* Sc₂VC₂ in C2/c, (010) facet, 9.7 Å film: HSE06 density of states within about 0.2 eV of the Fermi energy 0.539 states/eV per atom
* In9SnBi2 in P4/mmm, neutral Sn-on-Bi antisite, 24-atom cell: r²SCAN+SOC (remark: doubtful: the cells may differ in a second way, such as a distortion that only some of them made, so their differences needn't come from the stated change) density of states within about 0.4 eV of the Fermi energy 0.452 states/eV per atom
* Cs2AgCoI6 in P-3m1: PBEsol cell volume per atom 37.7 A^3/atom
* ordered KAlSe₀.₅S₁.₅ in P1: LDA (remark: doubtful: it includes the strain energy of another functional's geometry) formation energy referenced to the C2/c phases of KAlS₂ and KAlSe₂ 1.896 meV per atom
* In₅N₂P₃ in Cm, neutral In vacancy (V(In)) (site 2 of 5), 30-atom cell, from the pure elements: PBEsol+D3(BJ) (remark: doubtful: it includes the strain energy of another functional's geometry) formation energy E_f 2.68 eV
* ZrNi₆Al in P4/mmm, neutral Ni vacancy (V(Ni)) (next to 4 Al and 8 Ni), 32-atom cell, from the pure elements: MACE-MPA-0 (machine-learned potential) formation energy E_f 1.63 eV
* Rh5Co in P-3m1: HSE06 theoretical band gap Eg 0.00 eV
* CaAg₂ZnF₈ in C2/m: PET-MAD-S 1.6 (machine-learned potential) E_f -2.30 eV per atom
* ordered Ga₀.₈Al₀.₂Sb in I-4m2: PET-OMAD-S (machine-learned potential) K0 48 GPa
* Sc2BiS in Pmmn: PET-OMAD-S (machine-learned potential) cell volume per atom 21.8 A^3/atom
* Ca2CrPO7 in Cm: TM maximum spin magnetic moment on a single atom 0.868 μB
* Hf₅Ru₆Sn in Immm, (001) facet, 20.4 Å film: optB88-vdW theoretical band gap Eg 0.00 eV
* ordered GaSe₀.₅S₀.₅ in R3m, Sb-on-S substitution (Sb(S)), 1 in 7: rev-vdW-DF2 ΔE_sub 1.97 eV
* Pd₃Se₂ in R32, (0001) facet, 10.4 Å film: r²SCAN (remark: doubtful: it includes the strain energy of another functional's geometry) γ_surf 1.03 J/m^2
* ordered Sb₂Se₁.₅Te₁.₅ in Immm: PET-OMAD-S (machine-learned potential) lowest q = 0 optical phonon frequency ν_opt (minus sign if imaginary) -29.70 cm^-1
* titanium dichloride (TiCl₂) in R3m, free-standing 2D crystal, 2 layers: HSE06+D3(BJ) conduction band minimum below the vacuum level 3.16 eV
* ZrAuCu in P-6m2, (11-20) facet, 13.4 Å film: r²SCAN density of states within about 0.2 eV of the Fermi energy 0.805 states/eV per atom
* Mn3C in Pnma: PBEsol+DMFT highest long-lived on-site d-electron moment in the paramagnetic (PM) phase 0.541 μB, maximum equal-time d-shell moment 2.049 μB, quasi-particle mass in units of the bare band mass 1.538
* zinc germanium arsenide (ZnGeAs₂) in P-4m2, Sn-on-Ge substitution (Sn(Ge)), 1 in 8: PBEsol density of states within about 0.4 eV of the Fermi energy 0.076 states/eV per atom
* TiIr₂Cu in P4/mmm, neutral Ti vacancy (V(Ti)), 32-atom cell, from the pure elements: r²SCAN+SOC formation energy E_f 4.58 eV
* CaZnCl₄ in I4₁/a: PBEsol effective mass of electrons 0.40 m₀
* ordered GeSe₀.₅Te₀.₅ in R3m, (11-20) facet, 8.2 Å film: BLYP conduction band minimum below the vacuum level 3.78 eV
* ilmenite-type calcium stannate, (10-11) facet, 18.2 Å film: TM (remark: doubtful: it includes the strain energy of another functional's geometry) γ_surf 1.48 J/m^2
* HfCoSi in P4/nmm, (100) surface, 9.2 Å film: PBEsol E_vac − EF 4.09 eV